Relaxed structures from a DFT study of B on C's site next to vanadium (V, which isn't a vacancy) on Si's site in SiC (P63mc)

They can include metastable forms and reference structures, such as a clean host or a free molecule. Learned potentials proposed many of the starting structures, and made any amorphous part.

A periodic cell (BC199Si199V), relaxed in HSE06:
400
Lattice="15.3638 0 0 -7.6819 13.3055 0 0 0 20.1123" pbc="T T T"
Si 0 0 -0.001
Si 3.073 0 -0.002
Si 12.291 0 -0.002
Si -1.537 2.662 -0.002
Si 1.536 2.662 -0.002
Si -3.073 5.322 -0.002
Si 0 5.323 -0.001
Si 3.073 5.322 -0.002
Si -4.609 7.983 -0.002
Si -1.536 7.983 -0.001
Si 1.536 7.983 -0.001
Si 4.609 7.983 -0.002
Si 7.682 7.983 -0.002
Si -6.146 10.645 -0.001
Si -3.073 10.645 -0.002
Si 0 10.645 -0.002
Si 3.072 10.645 -0.002
Si 6.145 10.645 -0.001
C 0 0 1.885
C 3.073 0 1.884
C 6.146 0 1.884
C 9.218 0 1.884
C 12.291 0 1.884
C -1.536 2.662 1.885
C 1.536 2.662 1.885
C 4.609 2.661 1.884
C 7.682 2.661 1.884
C 10.754 2.661 1.884
C -3.073 5.323 1.885
C 0 5.323 1.885
C 3.073 5.323 1.885
C 6.145 5.322 1.884
C 9.218 5.322 1.884
C -4.609 7.984 1.885
C -1.536 7.984 1.885
C 1.536 7.984 1.885
C 4.609 7.984 1.885
C 7.682 7.984 1.884
C -6.146 10.645 1.885
C -3.073 10.645 1.885
C 0 10.644 1.885
C 3.073 10.645 1.885
C 6.145 10.645 1.885
Si 0 1.774 2.513
Si 3.072 1.774 2.512
Si 6.146 1.774 2.511
Si 9.218 1.774 2.511
Si 12.291 1.774 2.512
Si -1.536 4.436 2.513
Si 1.536 4.436 2.513
Si 4.609 4.436 2.512
Si 7.682 4.435 2.511
Si 10.755 4.436 2.512
Si -3.073 7.097 2.513
Si 0 7.097 2.514
Si 3.073 7.097 2.513
Si 6.145 7.097 2.512
Si 9.218 7.097 2.512
Si -4.609 9.758 2.513
Si -1.536 9.758 2.513
Si 1.536 9.758 2.513
Si 4.609 9.758 2.513
Si 7.682 9.758 2.513
Si -6.146 12.419 2.513
Si -3.073 12.419 2.512
Si 0 12.418 2.512
Si 3.073 12.419 2.512
Si 6.145 12.419 2.513
C 0 1.774 4.405
C 3.072 1.774 4.404
C 6.145 1.774 4.406
C 9.218 1.774 4.406
C 12.292 1.774 4.404
C -1.537 4.435 4.405
C 1.536 4.435 4.405
C 4.609 4.436 4.405
C 7.682 4.436 4.406
C 10.755 4.436 4.405
C -3.073 7.097 4.405
C 0 7.097 4.405
C 3.073 7.097 4.405
C 6.146 7.098 4.404
C 9.218 7.098 4.404
C -4.61 9.758 4.405
C -1.537 9.758 4.405
C 1.536 9.758 4.405
C 4.609 9.758 4.405
C 7.682 9.758 4.406
C -6.146 12.419 4.406
C -3.074 12.418 4.404
C 0 12.419 4.405
C 3.074 12.418 4.404
C 6.146 12.419 4.406
Si 0 0 5.027
Si 3.072 0 5.026
Si 12.292 0 5.026
Si -1.536 2.661 5.026
Si 1.536 2.661 5.026
Si 4.607 2.661 5.023
Si 7.682 2.661 5.023
Si 10.757 2.661 5.023
Si -3.072 5.323 5.026
Si 0 5.323 5.026
Si 3.072 5.323 5.026
Si 6.145 5.325 5.023
Si 9.219 5.325 5.023
Si -4.609 7.984 5.026
Si -1.536 7.984 5.026
Si 1.536 7.984 5.026
Si 4.609 7.984 5.026
Si 7.682 7.984 5.026
Si -6.146 10.645 5.027
Si -3.073 10.644 5.026
Si 0 10.644 5.026
Si 3.073 10.644 5.026
Si 6.146 10.645 5.027
Si -1.538 13.304 5.023
Si 1.538 13.304 5.023
C 0 0 6.913
C 3.072 0 6.913
C 12.292 0 6.913
C -1.535 2.66 6.911
C 1.535 2.66 6.911
C 4.604 2.659 6.909
C 7.682 2.661 6.924
C 10.759 2.659 6.909
C -3.073 5.323 6.913
C 0 5.322 6.912
C 3.072 5.323 6.913
C 6.145 5.327 6.909
C 9.219 5.327 6.909
C -4.609 7.985 6.911
C -1.537 7.984 6.912
C 1.536 7.984 6.912
C 4.609 7.985 6.911
C 7.682 7.984 6.913
C -6.146 10.645 6.913
C -3.074 10.644 6.911
C 0 10.644 6.913
C 3.074 10.644 6.911
C 6.146 10.645 6.913
C -1.541 13.303 6.909
C 1.54 13.303 6.909
Si 1.535 0.887 7.542
Si 4.607 0.886 7.543
Si 7.682 0.87 7.527
Si 10.757 0.886 7.543
Si 13.828 0.887 7.542
Si 0 3.548 7.541
Si 3.068 3.549 7.542
Si 12.295 3.549 7.542
Si 6.131 3.557 7.527
Si 9.233 3.557 7.527
Si -1.536 6.21 7.542
Si 1.536 6.21 7.542
Si 4.606 6.213 7.542
Si 7.682 6.212 7.543
Si 10.757 6.213 7.542
Si -3.073 8.871 7.541
Si 0 8.87 7.542
Si 3.073 8.871 7.541
Si 6.145 8.872 7.542
Si 9.219 8.872 7.542
Si -4.61 11.531 7.542
Si -1.538 11.528 7.542
Si 1.538 11.528 7.542
Si 4.61 11.531 7.542
Si 7.682 11.532 7.543
C 7.682 0.805 9.416
C 1.534 0.887 9.434
C 4.605 0.885 9.436
C 10.758 0.885 9.436
C 13.829 0.887 9.434
C 0 3.55 9.432
C 3.059 3.549 9.433
C 12.305 3.549 9.433
C 6.074 3.589 9.416
C 9.289 3.589 9.416
C -1.535 6.21 9.433
C 1.535 6.21 9.433
C 4.601 6.221 9.433
C 7.682 6.214 9.436
C 10.762 6.221 9.433
C -3.072 8.87 9.432
C 0 8.869 9.433
C 3.071 8.87 9.432
C 6.145 8.873 9.434
C 9.219 8.873 9.434
C -4.611 11.53 9.434
C -1.543 11.519 9.433
C 1.543 11.519 9.433
C 4.61 11.53 9.434
C 7.682 11.532 9.435
V 7.682 2.661 9.942
Si 0 -0.001 10.057
Si -1.529 2.66 10.058
Si 1.529 2.66 10.058
Si 4.582 2.656 10.07
Si 10.782 2.656 10.07
Si -3.069 5.325 10.057
Si 0 5.323 10.056
Si 3.069 5.325 10.057
Si 6.137 5.349 10.07
Si 9.227 5.349 10.07
Si -4.606 7.991 10.058
Si -1.536 7.983 10.056
Si 1.536 7.983 10.056
Si 4.606 7.991 10.058
Si 7.682 7.99 10.059
Si -6.147 10.645 10.057
Si -3.078 10.639 10.058
Si 0 10.641 10.057
Si 3.077 10.639 10.058
Si 6.146 10.645 10.057
Si -4.615 13.302 10.059
Si -1.555 13.285 10.07
Si 1.555 13.285 10.07
Si 4.615 13.302 10.059
C 0 0 11.943
C -1.526 2.661 11.943
C 1.526 2.661 11.943
C 4.568 2.66 11.945
B 7.682 2.661 11.871
C 10.795 2.66 11.945
C -3.07 5.324 11.941
C 0 5.323 11.941
C 3.069 5.324 11.941
C 6.126 5.358 11.945
C 9.238 5.358 11.945
C -4.604 7.993 11.943
C -1.536 7.983 11.941
C 1.535 7.983 11.941
C 4.604 7.993 11.943
C 7.682 7.99 11.944
C -6.146 10.645 11.943
C -3.079 10.636 11.943
C 0 10.641 11.941
C 3.078 10.636 11.943
C 6.146 10.645 11.943
C -4.615 13.303 11.944
C -1.558 13.271 11.945
C 1.557 13.271 11.945
C 4.614 13.303 11.944
Si 6.097 1.747 12.55
Si 9.266 1.747 12.55
Si 0 1.774 12.573
Si 3.053 1.773 12.575
Si 12.311 1.773 12.575
Si -1.534 4.435 12.571
Si 1.534 4.435 12.571
Si 4.606 4.437 12.571
Si 10.758 4.437 12.571
Si 7.682 4.491 12.55
Si -3.072 7.098 12.571
Si 0 7.097 12.57
Si 3.072 7.098 12.571
Si 6.137 7.114 12.575
Si 9.227 7.114 12.575
Si -4.61 9.758 12.573
Si -1.538 9.756 12.571
Si 1.537 9.756 12.571
Si 4.61 9.758 12.573
Si 7.682 9.761 12.573
Si -6.148 12.417 12.573
Si -3.084 12.402 12.575
Si 0 12.415 12.571
Si 3.084 12.402 12.575
Si 6.148 12.417 12.573
C 0 1.774 14.465
C 3.067 1.773 14.465
C 6.135 1.768 14.457
C 9.229 1.768 14.457
C 12.297 1.773 14.465
C -1.536 4.435 14.463
C 1.536 4.435 14.463
C 4.609 4.435 14.462
C 7.682 4.447 14.457
C 10.755 4.435 14.462
C -3.073 7.097 14.463
C 0 7.097 14.462
C 3.073 7.097 14.463
C 6.144 7.102 14.465
C 9.219 7.102 14.465
C -4.61 9.758 14.465
C -1.537 9.757 14.463
C 1.537 9.757 14.463
C 4.61 9.758 14.465
C 7.682 9.759 14.464
C -6.147 12.418 14.464
C -3.077 12.415 14.465
C 0 12.419 14.462
C 3.077 12.415 14.465
C 6.147 12.418 14.464
Si 0 0 15.086
Si 3.071 -0.001 15.086
Si 6.143 0 15.081
Si 9.221 0 15.081
Si 12.293 -0.001 15.086
Si -1.535 2.661 15.086
Si 1.535 2.661 15.086
Si 4.607 2.659 15.081
Si 7.682 2.661 15.054
Si 10.756 2.659 15.081
Si -3.073 5.322 15.083
Si 0 5.323 15.084
Si 3.073 5.322 15.083
Si 6.146 5.325 15.081
Si 9.217 5.325 15.081
Si -4.609 7.985 15.086
Si -1.536 7.984 15.084
Si 1.536 7.984 15.084
Si 4.608 7.985 15.086
Si 7.682 7.986 15.086
Si -6.146 10.645 15.086
Si -3.074 10.643 15.086
Si 0 10.645 15.083
Si 3.073 10.643 15.086
Si 6.146 10.645 15.086
C 0 0 16.972
C 3.072 0 16.971
C 6.145 -0.001 16.968
C 9.219 -0.001 16.968
C 12.292 0 16.971
C -1.536 2.662 16.972
C 1.536 2.662 16.972
C 4.608 2.661 16.968
C 7.682 2.661 16.954
C 10.756 2.661 16.968
C -3.073 5.323 16.97
C 0 5.323 16.97
C 3.072 5.323 16.97
C 6.145 5.323 16.968
C 9.219 5.323 16.968
C -4.609 7.984 16.972
C -1.536 7.983 16.97
C 1.536 7.983 16.97
C 4.608 7.984 16.972
C 7.682 7.984 16.971
C -6.146 10.645 16.972
C -3.073 10.644 16.972
C 0 10.644 16.97
C 3.073 10.644 16.972
C 6.145 10.645 16.972
Si 1.536 0.888 17.599
Si 4.609 0.888 17.597
Si 7.682 0.89 17.591
Si 10.754 0.888 17.597
Si 13.827 0.888 17.599
Si 0 3.549 17.599
Si 3.073 3.549 17.598
Si 6.147 3.547 17.591
Si 9.216 3.547 17.591
Si 12.291 3.549 17.598
Si -1.537 6.209 17.598
Si 1.536 6.209 17.598
Si 4.609 6.209 17.598
Si 7.682 6.209 17.597
Si 10.754 6.209 17.598
Si -3.072 8.87 17.599
Si 0 8.871 17.598
Si 3.072 8.87 17.599
Si 6.145 8.871 17.599
Si 9.218 8.871 17.599
Si -4.609 11.532 17.599
Si -1.536 11.532 17.598
Si 1.536 11.532 17.598
Si 4.609 11.532 17.599
Si 7.682 11.532 17.599
C 1.536 0.887 19.491
C 4.609 0.887 19.489
C 7.682 0.888 19.486
C 10.755 0.887 19.489
C 13.827 0.887 19.491
C 0 3.549 19.491
C 3.073 3.549 19.49
C 6.146 3.548 19.486
C 9.217 3.548 19.486
C 12.291 3.549 19.49
C -1.536 6.21 19.49
C 1.536 6.21 19.49
C 4.609 6.209 19.49
C 7.682 6.21 19.489
C 10.755 6.209 19.49
C -3.073 8.87 19.491
C 0 8.871 19.49
C 3.072 8.87 19.491
C 6.145 8.871 19.491
C 9.218 8.871 19.491
C -4.609 11.532 19.491
C -1.536 11.532 19.49
C 1.536 11.532 19.49
C 4.609 11.531 19.491
C 7.682 11.532 19.491
Si 6.146 0.001 20.109
Si 9.218 0.001 20.109
Si 4.61 2.662 20.109
Si 7.682 2.661 20.108
Si 10.754 2.662 20.109
Si 6.146 5.322 20.109
Si 9.218 5.322 20.109

A periodic cell (BC199Si199V, charge -1, net moment 1 μB), relaxed in HSE06:
400
Lattice="15.3638 0 0 -7.6819 13.3055 0 0 0 20.1123" pbc="T T T"
Si 0 0 -0.001
Si -1.537 2.662 -0.002
Si 1.536 2.662 -0.002
Si -3.073 5.322 -0.002
Si 0 5.322 -0.002
Si 3.073 5.322 -0.002
Si -1.536 7.983 -0.001
Si 1.536 7.983 -0.001
Si -6.145 10.644 -0.002
Si -3.072 10.644 -0.001
Si 0 10.644 0
Si 3.072 10.644 -0.001
Si 6.145 10.644 -0.002
C 0 0 1.885
C 3.072 0 1.883
C 6.146 0.001 1.885
C 9.218 0.001 1.885
C 12.291 0 1.883
C -1.536 2.662 1.884
C 1.536 2.662 1.884
C 4.609 2.661 1.884
C 7.682 2.661 1.883
C 10.754 2.661 1.884
C -3.073 5.323 1.884
C 0 5.323 1.885
C 3.072 5.323 1.884
C 6.146 5.323 1.883
C 9.218 5.323 1.883
C -4.609 7.984 1.884
C -1.536 7.984 1.885
C 1.536 7.984 1.885
C 4.609 7.984 1.884
C 7.682 7.985 1.882
C -6.146 10.645 1.884
C -3.073 10.645 1.885
C 0 10.644 1.886
C 3.073 10.645 1.885
C 6.145 10.645 1.884
Si 0 1.774 2.513
Si 3.072 1.774 2.512
Si 6.147 1.775 2.515
Si 9.217 1.775 2.515
Si 12.291 1.774 2.512
Si -1.537 4.436 2.514
Si 1.536 4.436 2.514
Si 4.609 4.436 2.513
Si 7.682 4.434 2.514
Si 10.755 4.436 2.513
Si -3.073 7.097 2.514
Si 0 7.097 2.515
Si 3.073 7.097 2.514
Si 6.146 7.098 2.511
Si 9.218 7.098 2.511
Si -4.609 9.758 2.513
Si -1.536 9.758 2.515
Si 1.536 9.758 2.515
Si 4.609 9.758 2.513
Si 7.682 9.758 2.513
Si -6.146 12.419 2.514
Si -3.073 12.419 2.513
Si 0 12.419 2.515
Si 3.073 12.419 2.513
Si 6.145 12.419 2.514
C 0 1.774 4.404
C 3.07 1.773 4.401
C 6.146 1.775 4.407
C 9.217 1.775 4.407
C 12.293 1.773 4.401
C -1.537 4.436 4.405
C 1.536 4.436 4.405
C 4.609 4.436 4.402
C 7.682 4.436 4.406
C 10.755 4.436 4.402
C -3.073 7.097 4.405
C 0 7.097 4.406
C 3.073 7.097 4.405
C 6.146 7.101 4.4
C 9.218 7.101 4.4
C -4.61 9.759 4.404
C -1.537 9.758 4.406
C 1.536 9.758 4.406
C 4.609 9.759 4.404
C 7.682 9.759 4.404
C -6.146 12.419 4.405
C -3.074 12.419 4.403
C 0 12.419 4.405
C 3.074 12.419 4.403
C 6.146 12.419 4.405
Si 0 0.001 5.028
Si 3.072 0.001 5.028
Si 6.144 0 5.028
Si 9.219 0 5.028
Si 12.291 0.001 5.028
Si -1.536 2.661 5.027
Si 1.536 2.661 5.027
Si 4.606 2.66 5.023
Si 7.682 2.662 5.038
Si 10.758 2.66 5.023
Si -3.074 5.323 5.028
Si 0 5.323 5.028
Si 3.073 5.323 5.028
Si 6.145 5.328 5.022
Si 9.218 5.328 5.022
Si -4.61 7.986 5.026
Si -1.537 7.984 5.028
Si 1.537 7.984 5.028
Si 4.61 7.986 5.026
Si 7.682 7.986 5.026
Si -6.146 10.646 5.028
Si -3.074 10.646 5.028
Si 0 10.646 5.03
Si 3.073 10.646 5.028
Si 6.145 10.646 5.028
C 0 0.001 6.913
C 3.072 0.001 6.913
C 12.291 0.001 6.913
C -1.535 2.661 6.91
C 1.534 2.661 6.91
C 4.6 2.658 6.9
C 7.682 2.666 6.935
C 10.764 2.658 6.9
C -3.073 5.324 6.912
C 0 5.323 6.912
C 3.073 5.324 6.912
C 6.144 5.335 6.899
C 9.22 5.335 6.899
C -4.609 7.988 6.91
C -1.537 7.984 6.913
C 1.536 7.984 6.913
C 4.609 7.988 6.91
C 7.682 7.987 6.911
C -6.146 10.647 6.913
C -3.074 10.645 6.911
C 0 10.645 6.915
C 3.074 10.645 6.911
C 6.146 10.647 6.913
C -1.541 13.303 6.909
C 1.54 13.303 6.909
Si 1.536 0.888 7.543
Si 4.61 0.889 7.545
Si 10.753 0.889 7.545
Si 13.827 0.888 7.543
Si 0 3.548 7.542
Si 3.07 3.548 7.544
Si 12.293 3.548 7.544
Si 6.12 3.566 7.534
Si 9.244 3.566 7.534
Si -1.537 6.21 7.543
Si 1.537 6.21 7.543
Si 4.608 6.215 7.544
Si 7.682 6.211 7.542
Si 10.755 6.215 7.544
Si -3.074 8.872 7.543
Si 0 8.871 7.544
Si 3.073 8.872 7.543
Si 6.145 8.873 7.543
Si 9.218 8.873 7.543
Si -4.609 11.533 7.544
Si -1.539 11.53 7.548
Si 1.539 11.53 7.548
Si 4.609 11.533 7.544
Si 7.682 11.533 7.543
Si 7.682 0.869 7.55
C 7.682 0.757 9.415
C 1.535 0.887 9.435
C 4.609 0.888 9.435
C 10.755 0.888 9.435
C 13.829 0.887 9.435
C 0 3.55 9.432
C 3.053 3.549 9.433
C 12.31 3.549 9.433
C 6.041 3.623 9.386
C 9.323 3.623 9.386
C -1.534 6.21 9.433
C 1.534 6.21 9.433
C 4.597 6.234 9.432
C 7.682 6.217 9.434
C 10.767 6.234 9.432
C -3.072 8.87 9.432
C 0 8.867 9.434
C 3.072 8.87 9.432
C 6.145 8.875 9.434
C 9.219 8.875 9.434
C -4.611 11.532 9.435
C -1.549 11.509 9.435
C 1.549 11.509 9.435
C 4.61 11.532 9.435
C 7.682 11.533 9.435
V 7.682 2.663 9.92
Si 0 0.001 10.057
Si 3.073 0.002 10.058
Si 12.291 0.002 10.058
Si -1.53 2.662 10.057
Si 1.53 2.662 10.057
Si 4.597 2.668 10.062
Si 10.767 2.668 10.062
Si -3.072 5.324 10.054
Si 0 5.323 10.055
Si 3.072 5.324 10.054
Si 6.13 5.343 10.062
Si 9.233 5.343 10.062
Si -4.605 7.992 10.057
Si -1.537 7.983 10.055
Si 1.536 7.983 10.055
Si 4.605 7.992 10.057
Si 7.682 7.987 10.057
Si -6.146 10.647 10.057
Si -3.078 10.637 10.059
Si 0 10.641 10.056
Si 3.077 10.637 10.059
Si 6.146 10.647 10.057
Si -1.545 13.282 10.068
Si 1.545 13.282 10.068
C 0 -0.001 11.943
B 7.682 2.638 11.911
C -1.525 2.66 11.943
C 1.525 2.66 11.943
C 4.567 2.659 11.943
C 10.796 2.659 11.943
C -3.07 5.323 11.941
C 0 5.323 11.941
C 3.07 5.323 11.941
C 6.127 5.356 11.944
C 9.236 5.356 11.944
C -4.606 7.992 11.943
C -1.536 7.982 11.942
C 1.536 7.982 11.942
C 4.606 7.992 11.943
C 7.682 7.989 11.944
C -6.147 10.645 11.944
C -3.081 10.633 11.945
C 0 10.639 11.943
C 3.081 10.633 11.945
C 6.146 10.645 11.944
C -4.615 13.302 11.945
C -1.562 13.266 11.949
C 1.561 13.266 11.949
C 4.615 13.302 11.945
Si 7.682 4.459 12.54
Si 0 1.774 12.572
Si 3.058 1.775 12.571
Si 6.11 1.752 12.557
Si 9.253 1.752 12.557
Si 12.305 1.775 12.571
Si -1.536 4.434 12.568
Si 1.536 4.434 12.568
Si 4.612 4.432 12.566
Si 10.752 4.432 12.566
Si -3.074 7.096 12.568
Si 0 7.096 12.568
Si 3.074 7.096 12.568
Si 6.139 7.106 12.572
Si 9.225 7.106 12.572
Si -4.611 9.756 12.573
Si -1.538 9.756 12.569
Si 1.538 9.756 12.569
Si 4.61 9.756 12.573
Si 7.682 9.758 12.571
Si -6.147 12.418 12.571
Si -3.081 12.403 12.574
Si 0 12.42 12.569
Si 3.081 12.403 12.574
Si 6.147 12.418 12.571
C 0 1.773 14.465
C 3.066 1.771 14.465
C 6.126 1.76 14.472
C 9.237 1.76 14.472
C 12.298 1.771 14.465
C -1.536 4.434 14.462
C 1.536 4.434 14.462
C 4.61 4.433 14.462
C 7.682 4.447 14.46
C 10.754 4.433 14.462
C -3.073 7.095 14.463
C 0 7.095 14.462
C 3.073 7.095 14.463
C 6.144 7.1 14.465
C 9.219 7.1 14.465
C -4.611 9.756 14.466
C -1.537 9.756 14.463
C 1.537 9.756 14.463
C 4.61 9.756 14.466
C 7.682 9.758 14.464
C -6.147 12.417 14.464
C -3.079 12.411 14.467
C 0 12.418 14.465
C 3.079 12.411 14.467
C 6.147 12.417 14.464
Si 7.682 2.656 15.046
Si 0 -0.001 15.084
Si 9.223 -0.001 15.083
Si -1.536 2.66 15.084
Si 1.536 2.66 15.084
Si 4.608 2.655 15.082
Si 10.756 2.655 15.082
Si 0 5.321 15.081
Si 3.076 5.319 15.08
Si 6.15 5.321 15.078
Si 9.214 5.321 15.078
Si 12.288 5.319 15.08
Si -1.537 7.982 15.082
Si 1.537 7.982 15.082
Si 4.61 7.982 15.084
Si 7.682 7.983 15.083
Si 10.754 7.982 15.084
Si -6.146 10.643 15.084
Si -3.074 10.642 15.085
Si 0 10.646 15.081
Si 3.074 10.642 15.085
Si 6.146 10.643 15.084
Si -4.611 13.304 15.083
Si -1.541 13.304 15.083
Si 4.61 13.304 15.083
C 0 -0.001 16.971
C 3.072 -0.001 16.972
C 12.292 -0.001 16.972
C -1.536 2.661 16.972
C 1.535 2.661 16.972
C 4.606 2.661 16.972
C 7.682 2.659 16.955
C 10.758 2.661 16.972
C -3.072 5.322 16.969
C 0 5.322 16.969
C 3.072 5.322 16.969
C 6.144 5.322 16.969
C 9.219 5.322 16.969
C -4.609 7.982 16.972
C -1.536 7.982 16.97
C 1.536 7.982 16.97
C 4.608 7.982 16.972
C 7.682 7.983 16.971
C -6.146 10.644 16.971
C -3.073 10.642 16.973
C 0 10.642 16.971
C 3.073 10.642 16.973
C 6.146 10.644 16.971
C -1.537 13.301 16.973
C 1.537 13.301 16.973
Si 1.537 0.887 17.598
Si 4.61 0.887 17.597
Si 7.682 0.889 17.591
Si 10.753 0.887 17.597
Si 13.827 0.887 17.598
Si 0 3.548 17.598
Si 3.073 3.548 17.598
Si 6.148 3.545 17.59
Si 9.215 3.545 17.59
Si 12.29 3.548 17.598
Si -1.537 6.208 17.597
Si 1.537 6.208 17.597
Si 4.61 6.207 17.597
Si 7.682 6.207 17.595
Si 10.754 6.207 17.597
Si -3.073 8.869 17.598
Si 0 8.87 17.597
Si 3.072 8.869 17.598
Si 6.145 8.869 17.597
Si 9.218 8.869 17.597
Si -4.609 11.531 17.598
Si -1.536 11.53 17.599
Si 1.536 11.53 17.599
Si 4.609 11.531 17.598
Si 7.682 11.531 17.598
C 1.536 0.887 19.491
C 4.609 0.886 19.49
C 7.682 0.887 19.488
C 10.755 0.886 19.49
C 13.828 0.887 19.491
C 0 3.549 19.49
C 3.072 3.548 19.491
C 6.146 3.547 19.487
C 9.217 3.547 19.487
C 12.291 3.548 19.491
C -1.536 6.209 19.49
C 1.536 6.209 19.49
C 4.609 6.209 19.49
C 7.682 6.209 19.489
C 10.755 6.209 19.49
C -3.072 8.87 19.491
C 0 8.87 19.491
C 3.072 8.87 19.491
C 6.145 8.87 19.49
C 9.219 8.87 19.49
C -4.609 11.531 19.491
C -1.536 11.53 19.492
C 1.536 11.53 19.492
C 4.609 11.531 19.491
C 7.682 11.531 19.491
Si 3.073 0 20.11
Si 6.146 0 20.11
Si 9.217 0 20.11
Si 12.291 0 20.11
Si 4.61 2.661 20.109
Si 7.682 2.661 20.108
Si 10.753 2.661 20.109
Si 6.146 5.321 20.108
Si 9.218 5.321 20.108
Si -4.609 7.983 20.11
Si 4.609 7.983 20.11
Si 7.682 7.983 20.109
